Pb6SnTe7 [R-3] by PBE => Voigt–Reuss–Hill shear modulus 25.22 GPa, E_Hill 62.17 GPa, C11 70.81 GPa, C12 16.74 GPa, C13 28.63 GPa
Al3PAs2 [P3m1] by GFN1-xTB (tight binding) => Voigt–Reuss–Hill shear modulus 31.25 GPa, E_Hill 81.40 GPa, C11 118.2 GPa, C12 48.39 GPa, C13 39.78 GPa, C33 125.6 GPa
spinel manganese gallate by PET-OMat-S (machine-learned potential) => Voigt–Reuss–Hill shear modulus 48.06 GPa, E_Hill 130.8 GPa, Poisson's ratio (Voigt–Reuss–Hill average) 0.361, isotropic aggregate VP 6.383 km/s, vt (polycrystal) 2.979 km/s, elastic Debye temperature θD 444.8 K
MnFeSb [P4/nmm] by PET-OMat-S (machine-learned potential) => Voigt–Reuss–Hill shear modulus 35.43 GPa, E_Hill 93.51 GPa, C11 146.7 GPa, C12 40.22 GPa, C13 63.95 GPa, C33 152.0 GPa
In2GaSb3 [Imm2] by optB88-vdW => Voigt–Reuss–Hill shear modulus 20.29 GPa, E_Hill 51.72 GPa, Poisson's ratio (Voigt–Reuss–Hill average) 0.275, empirical-model Hv 3.063 GPa, isotropic aggregate VP 3.511 km/s, vt (polycrystal) 1.957 km/s
fcc titanium by EAM (force field) => Voigt–Reuss–Hill shear modulus 34.05 GPa, E_Hill 91.59 GPa, C11 120.0 GPa, C12 87.88 GPa, C44 56.03 GPa; vs measured: Ti (hcp): Young's modulus = 116 GPa (average); Ti (α (hcp), P63/mmc): shear modulus = 44 GPa (293 K)
Li2BiNbO6 [P4/m] by SevenNet-l3i5 (machine-learned potential) => Voigt–Reuss–Hill shear modulus 62.94 GPa, E_Hill 159.8 GPa, C11 174.7 GPa, C12 105.0 GPa, C13 36.70 GPa, C33 344.5 GPa
K2Al2SO3 [R-3m] by SevenNet-0 (machine-learned potential) => Voigt–Reuss–Hill shear modulus 24.90 GPa, E_Hill 66.17 GPa, C11 137.2 GPa, C12 57.26 GPa, C13 27.07 GPa, C33 98.73 GPa
VFePt3Ni3 [P-4m2] by PET-OMat-S (machine-learned potential) => Voigt–Reuss–Hill shear modulus 87.07 GPa, E_Hill 228.7 GPa, C11 282.5 GPa, C12 166.8 GPa, C13 165.0 GPa, C33 281.4 GPa
Cd2SeTe [R3m] by bond-order (force field) => Voigt–Reuss–Hill shear modulus 17.63 GPa, E_Hill 46.62 GPa, C11 68.33 GPa, C12 35.89 GPa, C13 28.26 GPa, C33 72.20 GPa
2H-WTe2 [P63/mmc] by LDA => Voigt–Reuss–Hill shear modulus 39.86 GPa, E_Hill 92.75 GPa, C11 151.4 GPa, C12 27.49 GPa, C13 13.87 GPa; vs measured: WTe2 (Pmn21): Young's modulus = 149.1 GPa (monolayer)
PbSnS2 [R-3m] by PET-OMat-S (machine-learned potential) => Voigt–Reuss–Hill shear modulus 26.52 GPa, E_Hill 68.42 GPa, C11 87.75 GPa, C12 30.30 GPa, C13 44.27 GPa, C33 74.80 GPa
In2ScAl2N5 [R3m] by PET-OMat-S (machine-learned potential) => Voigt–Reuss–Hill shear modulus 65.07 GPa, E_Hill 169.7 GPa, C11 249.0 GPa, C12 93.19 GPa, C13 79.21 GPa, C33 300.6 GPa
TaW4GeSi9 [I4mm] by PET-OMAD-S (machine-learned potential) => Voigt–Reuss–Hill shear modulus 154.8 GPa, E_Hill 370.4 GPa, C11 357.5 GPa, C12 126.6 GPa, C13 101.1 GPa, C33 465.0 GPa
GeTiO2Te [I4mm] by MACE-MPA-0 (machine-learned potential) (remark: doubtful: it relaxed to a cell whose proportions differ from the given one's by over 8%) => Voigt–Reuss–Hill shear modulus 11.59 GPa, E_Hill 32.36 GPa, C11 102.3 GPa, C12 101.9 GPa, C13 21.94 GPa, C33 50.26 GPa
osmium diselenide (OsSe2) [Pnnm] by PET-OMat-S+D3(BJ) (machine-learned potential) => Voigt–Reuss–Hill shear modulus 93.89 GPa, E_Hill 235.4 GPa